First-principles data

| formula | space group | system | functional | remark | result | expt. |
|---|---|---|---|---|---|---|
| Ru<sub>2</sub>Ni | C2/m | -1.5% biaxial strain in the (001) plane | MACE-MPA-0 (machine-learned potential) | - | E(ε) − E(0) 9.091 meV/atom; direction-averaged in-plane stress σ<sub>ip</sub> (positive for tension) -7.757 GPa | - |
| AlCu<sub>3</sub> | Pmm2 | on the lattice of NiCu3 | RPBE | doubtful | ⟨v<sub>F</sub>⟩ 8.112 10⁵ m/s | - |
| SnSi<sub>5</sub> | P3m1 | - | GFN1-xTB (tight binding) | - | Hill-averaged shear modulus G<sub>H</sub> 35.10 GPa; isotropic Young's modulus in the Voigt–Reuss–Hill (VRH) scheme 91.30 GPa; elastic stiffness coefficient c<sub>11</sub> 124.7 GPa; elastic stiffness coefficient c<sub>12</sub> 52.11 GPa; elastic stiffness coefficient c<sub>13</sub> 45.55 GPa; elastic stiffness coefficient c<sub>33</sub> 151.9 GPa | - |
| PtPdNi2Ge4 | Pm | - | PBEsol | - | average volume per atom 14.7 Å^3/atom | - |
| HfMoO<sub>5</sub> | Pm | - | PBE | - | hole effective mass (harmonic mean over directions) 2.068 m0 | - |
| GeSi4 | R3m | +1.5% biaxial strain in the (0001) plane | PBE | - | m<sub>e</sub>* 0.27 m0 | - |
| LaTaN<sub>2</sub>F<sub>2</sub> | Cmc2<sub>1</sub> | - | PBE | - | average volume per atom 15.0 Å^3/atom | - |
| BaLi<sub>2</sub>SnSe<sub>4</sub> | P-42c | - | PBE0@PBE | - | calculated E<sub>gap</sub> 2.19 eV | BaLi2SnSe4 (tetragonal, I-42m): band gap = 2.18 eV |